Calculated properties

Calculations on In2Ag [Fm-3m, No. 225] with GGA-PBEsol yield an elastic stiffness c44 of 20.33 GPa, a Poisson's ratio from the Hill-averaged bulk and shear moduli of 0.364, a longitudinal wave velocity of the polycrystalline aggregate of 3.195 km s⁻¹, a transverse sound velocity vt of the polycrystalline aggregate of 1.476 km s⁻¹ and a Debye temperature derived from elastic moduli of 172.7 K.